Simulation summary

According to PBE0-D3(BJ)/SMD//B3LYP-D4 with 12 explicit outer waters, the aqueous equilibrium [WO3(OH)]⁻ + C3H6O3 ⇌ [WO2(C3H4O3)(OH)(H2O)]⁻ (ligand, in any protonation state: L-lactate) (remark: not checked against measurements, and ωB97M-V/SMD's mean absolute error on binding constants is 2.5 log units) has a log K at 25 °C of 6.5.
According to HSE06 on r2SCAN geometries, an O atom (bonded to 3 In and 1 Zn; 3.20 Å from the defect) at interstitial H (charge -1; as a hydroxyl; nearest metals In at 2.6 Å, In at 2.7 Å, In at 3.2 Å, In at 3.2 Å and In at 3.4 Å) in amorphous In-Zn-O with In:Zn = 1:1 (remark: such values missed their lab check; a learned potential made the glass; it may ionize in a larger cell; metals trap two of the electrons, and in HSE06 such forms are almost never as stable as charge +1) has a ¹⁷O QCC (C_Q) of 1.72 MHz.
At the LAK on r2SCAN geometries level, an In atom (bonded to 6 O; 3.82 Å from the defect) at interstitial H (charge -1; as a hydroxyl; nearest metals In at 2.6 Å, In at 2.6 Å, Ga at 2.8 Å, Ga at 2.9 Å and In at 2.9 Å) in amorphous In-Ga-O with In:Ga = 2:1 (remark: such values missed their lab check, which had only other elements; a learned potential made the glass; it may ionize in a larger cell; metals trap two of the electrons, and in HSE06 such forms are almost never as stable as charge +1; includes a lasting rearrangement of the glass) shows a ¹¹⁵In nuclear quadrupole coupling constant (C_Q) of 275 MHz.
According to DD-r2SCAN, the complex formed by a Zn-for-Al substitution and H in an interstitial position in α-Al2O3 (R-3c) (spin-polarized, total moment 0 μB at charge state 0 and 1 μB at charge state -1, not the lowest-energy structure but a metastable one at charge state 0) (remark: one charge is never the lowest (negative U); other motions may carry the capture; one vibration describes it poorly; from an extrapolated curve; such barriers missed their lab check, and real ones can be far lower) has a Marcus barrier height for hole trapping at the defect with charge -1 of 0.55 eV.
According to optB86b-vdW on r2SCAN geometries, Ga in an interstitial position in Ti2CN (I41/amd) (chemically ordered alloy) (remark: not checked against measurements; it pushes an atom of N off its site) has a dissolution energy of Ga, referenced to bulk Ga of 8.57 eV.
According to r2SCAN+rVV10, (Mg + W)-doped rutile TiO2 (16-f.u. cell, Ti sites substituted with 1 Mg and 1 W) (minimum-energy configuration among those tried, full stress relaxation, space group 42, ideal-rutile a ≤ b) (remark: this method missed its lab check; functionals disagree on how polar it is; the cell is polar, so this may be a frozen ferroelectric's response; undoped rutile TiO2 comes out much too soft) has a soft TO mode frequency for E ∥ a of 54 cm-1, a soft-mode frequency along the b axis of 54 cm-1, a c-axis soft-mode frequency of 63 cm-1, a soft-mode dielectric strength normalised to the sum over all polar phonons (E ∥ a) of 0.18, a relative contribution of the soft mode to the lattice dielectric constant along b of 0.18 and a soft-mode fraction of the ionic dielectric tensor component ε_ion,cc of 0.38.
At the HISS level, a V_O–2F complex near the o-HfO2(100)/a-SiO2 interface (offset 0.7 Å from interface no. 1 toward the interior of the orthorhombic HfO2) (remark: one site in one model; one charge is only metastable; includes a wider rearrangement of the stack; the same calculation in HSE06 missed its lab check) shows a CTL (0/-1) relative to the o-HfO2 VBM of 7.33 eV.
According to r2SCAN+rVV10//rev-vdW-DF2, the reaction CH3OH* → CH3* + OH* on Ru(0001) precovered with 1.9 (Cp) per nm² (1.59 nm² cell) (remark: not checked against measurements) has a reaction energy with each species adsorbed separately of -1.04 eV.
At the optB86b-vdW on r2SCAN geometries level, Mn migration by the vacancy mechanism in Hf (P63/mmc) (on Hf's site, paired with a vacancy of Hf) (remark: the same calculation in r2SCAN missed its lab check on differences between solutes) shows an activation energy of diffusion with equilibrium vacancies of 3.20 eV and an activation energy of diffusion at a fixed vacancy concentration of 0.88 eV.
According to HISS, an As dangling bond (backed by two Ga and one As) near the interface of Al2O3 on As-terminated GaAs(001) (1.6 Å into the GaAs from interface 2, the lower As-terminated (001) face of GaAs against Al2O3, total charge +1, reaction: As-H + H in a bond of the channel → bare As + H2) (remark: one path at one site in one model; a route with other bond changes is lower; the bonds that change differ from those named; an end point may not be fully relaxed; not checked against measurements) has a forward reaction barrier of 2.41 eV and a reverse reaction barrier of 0.95 eV.
At the r2SCAN+rVV10 on rev-vdW-DF2 geometries level, an ordered monolayer of the phosphonic acid C10H6F17O3P (R-PO(OH)2 → RPO3H* + ½ H2, R = 1H,1H,2H,2H-perfluorodecyl) on unmodified platinum (111) (3.75 molecules/nm², 1 per cell) (remark: not checked against measurements) shows a SAM formation energy per molecule vs the unfunctionalized surface and gas-phase precursor (negative if exothermic) of -1.85 eV and a work function of the bare surface of 5.84 eV.
According to ωB97M-V//r2SCAN+rVV10, the ligand transfer F* + AlCl(CH3)2 → CH3* + AlFCl(CH3), which hands CH3 to a top Zn atom (originally bonded to 5 F) on (110) surface of ZnF2 (surface area of 1.65 nm² per cell) (remark: r2SCAN+rVV10 missed its lab check on barriers; a higher saddle may lie on the way; a more strongly bound state lies off this path) has a max_(i<j) (E_j − E_i) along the reaction path, including desorption of 2.50 eV.
According to r2SCAN on HSE06 geometries, B on Mg's site next to Na on Mg's site in MgO (Fm-3m) (charge -1, spin 1/2, about Cs symmetry, nucleus: O with 6 Mg at 2.05 to 2.12 Å, 4.2 Å from the atom with the most spin, mean of 2 alike) (remark: in a test radical the isotropic part was over 25% off the all-electron value) has an a_iso(¹⁷O) of -8.39 MHz and a ¹⁷O anisotropic hfi parameter (A∥ − a)/2 of -0.38 MHz.
At the HSE06 on r2SCAN geometries level, a Ga atom (bonded to 4 O; 3.85 Å from the defect) at interstitial H (charge +1; as a hydroxyl; nearest metals Zn at 2.3 Å, Ga at 2.4 Å, Zn at 2.8 Å, Ga at 3.0 Å and Ga at 3.1 Å) in amorphous Ga-Zn-O with Ga:Zn = 2:1 (remark: such values missed their lab check; a learned potential made the glass) shows a nuclear quadrupole coupling constant C_Q of ⁷¹Ga of -10.3 MHz.
According to PBE0-D3(BJ)//ωB97X-D3(BJ), the product complex of the gas-phase protolysis NbCp(CO)4 + HI → NbI(CO)4 + CpH (multiplicity = 1) (remark: not checked against measurements) has a relative enthalpy ΔH at 298 K (isolated reactants taken as zero) of -0.2 kJ/mol.
At the DFT-r2SCAN level, a Ga atom (bonded to 4 O; 2.45 Å from the defect) at interstitial H (charge -1; as a hydroxyl; nearest metals Zn at 2.4 Å, Ga at 2.4 Å, Zn at 2.5 Å, Zn at 2.7 Å and Zn at 2.7 Å) in amorphous Ga-Zn oxide (Ga:Zn = 1:5) (remark: such values missed their lab check; a learned potential made the glass; metals trap two of the electrons, and in HSE06 such forms are almost never as stable as charge +1; includes a lasting rearrangement of the glass) shows a nuclear quadrupole coupling constant C_Q of ⁷¹Ga of -20.0 MHz and an asymmetry parameter of the nuclear quadrupole interaction of 0.13.
According to r2SCAN with HSE06 band edges, Hf on Nb's site in ferroelectric LiNbO3 (R3c) (remark: spin-orbit coupling matters here, and is left out; less sure for a partly filled d or f shell; the host's gap is unsure; this method missed its lab check) has a (-/+) level relative to the valence band maximum of 1.15 eV and a (-/+) level's depth below the conduction band minimum of 3.88 eV.
At the LAK on r2SCAN geometries level, a Ga atom (bonded to 4 O; 2.39 Å from the defect) at interstitial H (charge -1; as a hydroxyl; nearest metals Ga at 2.4 Å, Ga at 2.5 Å, Zn at 2.8 Å, Ga at 2.8 Å and Zn at 3.3 Å) in amorphous Ga-Zn oxide (Ga:Zn = 1:2) (remark: such values missed their lab check; a learned potential made the glass; it may ionize in a larger cell; metals trap two of the electrons, and in HSE06 such forms are almost never as stable as charge +1; includes a lasting rearrangement of the glass) shows a nuclear quadrupole coupling constant C_Q of ⁷¹Ga of -12.6 MHz.
According to PBEsol on rescaled r2SCAN geometries, an excess oxygen atom in a-W39Si23N38 (one supercell, lowest-energy site, Si at 1.69 and 1.70 Å and W at 2.31 Å, without ZPE) (remark: not checked against measurements; a most stable site has a host atom moved to another place, and a lower one may have been missed; a learned potential made the glass) has an absorption energy per atom at the most stable site relative to triplet-state O2 gas of -3.50 eV.
At the r2SCAN-D4//ωB97X-D3(BJ) level, the gas-phase ion-pair formation e⁻ + Mo(C2Me2)(CO)5 → Mo(CO)5⁻ + MeC≡CMe⁺ + e⁻ (C2Me2: 2-butyne) (remark: not checked against measurements) shows a thermodynamic energy threshold E_thr at 0 K of 7.97 eV.
At the LAK ΔSCF on r2SCAN geometries level, an O atom (neighbours Ga at 1.87 Å (which has 5 O), In at 2.04 Å (4 O), In at 2.07 Å (6 O); 2.73 Å from the defect) at interstitial H (charge -1; as H on metal; nearest metals Ga at 1.6 Å, In at 2.0 Å, In at 3.3 Å, Ga at 3.4 Å and Ga at 3.5 Å) in amorphous In-Ga-O with In:Ga = 1:5 (remark: not checked against measurements; a learned potential made the glass; usually not the lowest form at this charge; without the cell's charged background, about 0.2 eV higher per unit of positive charge) shows a ΔBE(O 1s) relative to the O mean in the defect-free film of -0.28 eV.
According to RPBE on rescaled r2SCAN geometries, an excess sulfur atom in a-Ti37Al27C36 (in one cell, at the most stable site, with nearby atoms Ti 2.41, Ti 2.45, Ti 2.47, Ti 2.52, Ti 2.57, Ti 2.66, Al 2.69, Ti 2.86 Å away, without zero-point energy) (remark: not checked against measurements; a most stable site has a host atom moved to another place, and a lower one may have been missed; a learned potential made the glass) has an absorption energy per atom at the most stable site relative to triplet-state S2 gas of -1.21 eV.
At the r2SCAN+rVV10 level, Sb_4 cluster on clean Si-Co-Si-trilayer-terminated CoSi2(111) (best structure from the search, no reaction with the substrate) (remark: this method missed its lab check) shows a −E_form per atom of the adsorbed cluster, relative to isolated adatoms (positive = stable) of -0.25 eV, an energy cost of splitting off one atom as an isolated adatom of -0.50 eV, an average binding energy per atom of the supported cluster, free-atom reference (positive = bound) of 3.76 eV and a splitting energy into 2-atom + 2-atom adsorbed clusters of 0.06 eV.
According to DFT-HSE06, Se_S in free-standing puckered monolayer GeS (remark: the defect holds the carrier little better than the perfect sheet does; the carrier is lower when delocalised; an unsure charge correction; such values missed their lab check) has a (+/2+) level relative to the valence band maximum of -0.70 eV, a (+/2+) level's depth below the conduction band minimum of 3.16 eV and a vacuum-referenced (+2/+1) charge transition level of -6.29 eV.